formula & space group & system & theory & remark & result & measured \\
\hline
Li2CaAsP & Cm & - & PET-OMat-S (machine-learned potential) & - & bulk elastic modulus 47 GPa & - \\
orthorhombic ZrHf$_2$TaSi$_4$ & Pmmm, #47 & - & DFT-PBEsol & - & electronic DOS in a window of about ±0.2 eV centered on the Fermi energy 0.511 states/eV per atom & - \\
orthorhombic CBrN & Pmmn, #59 & +0.8% (010) biaxial strain & HSE06+D3 & - & lattice constant a 4.175 Å; unit cell dimension b 5.998 Å; length of lattice vector c 5.786 Å; mass density 2.428 g/cc; average nearest-neighbor distance ⟨d$_{NN}$⟩ 1.364 Å; shortest N–neighbor distance in the first coordination shell 1.157 Å & unstrained CBrN (Pmmn): density = 2.01 g/cm³ (291 K) \\
hexagonal AgZn$_5$ & P$\bar{6}$2m, #189 & - & DFT (r2SCAN) & - & atomic volume 14.5 Å³/atom & - \\
rhombohedral AgLaSe$_2$ & R$\bar{3}$m, #166 & - & DFT (r2SCAN) & doubtful & harmonic average of the effective mass of holes over crystal directions 0.538 m₀ & - \\
tetragonal Mn$_4$Ni$_5$ & I4/mmm, #139 & -1.5% (001) biaxial strain & DFT-PBEsol & not the ground state & lattice constant a 7.362 Å; length of lattice vector c 3.664 Å; mass density 8.585 g/cc; average nearest-neighbor distance ⟨d$_{NN}$⟩ 2.405 Å; shortest Ni–neighbor distance in the first coordination shell 2.379 Å; longest Ni bond length in the first coordination shell 2.539 Å & - \\
monoclinic CCl$_3$F$_3$Ge & C2/m, #12 & +1% [100] uniaxial strain & r²SCAN+rVV10+SOC & - & atomic volume 21.1 Å³/atom & - \\
tetragonal Ca$_4$Ti$_3$O$_{10}$ & I4/mmm, #139 & - & DFT-PBEsol & - & atomic volume 11.7 Å³/atom & - \\